Calculated properties

Q: What does PET-MAD-S 1.6 (machine-learned potential) give for Cs2PbGeI6 [P4/m] (remark: doubtful: the cell and its end members may not have kept one structure)?
A: The ΔH_mix relative to CsPbI3 (P4/mbm) and CsGeI3 (P4/mbm) is 11.86 meV atom⁻¹.